DFT results

Crystal & Symmetry & Case & Theory & Remark & Result & experiment \\
\hline
Fe2Ni12AlGa & I4/mmm & - & DFT (r2SCAN) & - & density of states within about 0.4 eV of the Fermi energy 0.555 states/eV per atom; electron spin polarization in an energy window around E$_{F}$ -46.27 %; largest single-site spin moment (m$_{max}$) 3.135 μB & - \\
ordered SnS$_{1.5}$Te$_{0.5}$ & - & bismuth replacing tin (next to 4 S and 2 Te) in a sheet, 1 in every 12 substituted & r2SCAN+D3(BJ) & - & E$_{vac}$ − E$_{F}$ 6.05 eV & - \\
BaAu$_{2}$GeSn & No. 129 & neutral barium vacancy defect, cell size N$_{atoms}$ = 30 & DFT-PBEsol & - & density of states within about 0.4 eV of the Fermi energy 0.460 states/eV per atom & - \\
hexagonal magnesium boronitride & - & titanium replacing magnesium (3-fold site), 1 in every 24 substituted & hybrid DFT (HSE06) & doubtful: it includes the strain energy of another functional's geometry & substitutional energy 0.18 eV & - \\
ScIn$_{3}$S$_{6}$ & No. 11 & neutral sulfur vacancy defect (site 1 of 6), cell size N$_{atoms}$ = 40 & PBE0 & - & calculated widest band gap in the vicinity of the Fermi level 2.328 eV; calculated gap between the highest occupied and lowest unoccupied levels 2.328 eV & - \\
Ga$_{3}$N$_{2}$As & No. 186 & manganese replacing gallium (next to 4 N), 1 in every 24 substituted & DFT (r2SCAN) & doubtful: the moment doesn't fit the electron count, so bands are partly filled on this k-mesh & M$_{tot}$ per cell 4.668 μB; largest single-site spin moment (m$_{max}$) 4.136 μB & - \\
Zr$_{3}$IrGa$_{5}$ & No. 157 & aluminum replacing gallium (12-fold site), 1 in every 15 substituted & BEEF-vdW & doubtful: it includes the strain energy of another functional's geometry & substitutional energy -0.37 eV & - \\
Sc$_{3}$PdAl$_{3}$Si$_{2}$ & No. 157 & arsenic replacing silicon, 1 in every 6 substituted & HSEsol & doubtful: the average over energy may be far from the value at the Fermi level itself, and can even change the other way & density of states within about 0.4 eV of the Fermi energy 0.334 states/eV per atom & - \\
Nb8Pt & - & (110) film, about 14 Å thick, with Ti for the outermost Nb & DFT-PBEsol & - & E$_{vac}$ − E$_{F}$ 4.39 eV & - \\
(11-20)-oriented B$_{4}$P$_{2}$AsSb surface & No. 160 & 5.1 Å thick film & r2SCAN+D4 & - & E$_{vac}$ − E$_{F}$ 5.46 eV & - \\
InHf5N4 & C2/m & - & BEEF-vdW & - & formation energy per atom -0.77 eV atom⁻¹ & - \\
Sc2Co3Al & R-3m & - & DFT-PBEsol & - & atomic volume 13.7 Å³/atom & - \\
ordered NbAs$_{0.5}$P$_{0.5}$ & No. 5 & hafnium replacing niobium (site 5 of 5), 1 in every 16 substituted & DFT-PBEsol & doubtful & substitutional energy -0.12 eV & - \\
RuO2 & C2/m & (110) surface, 9.0 Å film & DFT (LDA) & - & E$_{vac}$ − E$_{F}$ 5.03 eV & RuO2 (P42/mnm): work function 4.95 eV (uniformly oxidised above 600 C) \\
Ir2Pt & P-3m1 & (0001) surface, 20.0 Å film & rev-vdW-DF2 & doubtful: it includes the strain energy of another functional's geometry & surface energy 2.93 J/m² & - \\
1T-hafnium(IV) sulfide & No. 164 & ruthenium replacing hafnium, 1 in every 9 substituted & DFT (r2SCAN) & - & M$_{tot}$ per cell 2 μB; largest single-site spin moment (m$_{max}$) 1.308 μB & - \\
Al$_{6}$C$_{3}$N$_{2}$ & No. 166 & zinc replacing aluminum (next to 1 C and 3 N), 1 in every 24 substituted & DFT (r2SCAN) & - & unit-cell parameter a 3.260 Å; lattice parameter c 40.37 Å; average nearest-neighbor distance at the 4-coordinate dopant site 2.093 Å; atomic volume change ΔΩ/Ω$_{0}$ 0.497 % & - \\
Ba$_{3}$W$_{2}$O$_{9}$ & No. 167 & selenium replacing tungsten, 1 in every 4 substituted & AM05 & doubtful: it includes the strain energy of another functional's geometry & substitutional energy 7.89 eV & - \\
Sc5Co2 & C2/c & (001) surface, 6.3 Å film & DFT (r2SCAN) & - & density of states within about 0.2 eV of the Fermi energy 1.029 states/eV per atom & - \\
rutile vanadium(IV) oxide & No. 136 & silver replacing vanadium, 1 in every 8 substituted & DFT (r2SCAN) & - & unit-cell parameter a 4.589 Å; lattice parameter c 2.881 Å; average nearest-neighbor distance at the 6-coordinate dopant site 2.196 Å; atomic volume change ΔΩ/Ω$_{0}$ 3.968 % & - \\
Ti$_{2}$Nb$_{2}$CN$_{3}$ & No. 99 & phosphorus replacing nitrogen (site 3 of 3), 1 in every 12 substituted & SG4 & - & density of states within about 0.4 eV of the Fermi energy 0.444 states/eV per atom & - \\
(10-11)-oriented Rh$_{3}$Sn$_{4}$ surface & No. 166 & 10.5 Å thick film & r2SCAN+rVV10 & - & surface energy 1.25 J/m² & - \\
Ba$_{2}$CuZn$_{7}$ & No. 115 & - & DFT (r2SCAN) & - & density of states within about 0.4 eV of the Fermi energy 0.548 states/eV per atom & - \\
SbAsTe3 & C2/m & - & HSE06+D3 & - & atomic volume 30.9 Å³/atom & - \\